First-principles data

Formula	Symmetry	Theory	Remark	Energy of mixing from LaCoGe and LaIrGe in the P4/nmm structure [meV/atom]
La2CoIrGe2	No. 115	hybrid DFT (HSE06)	doubtful	54.99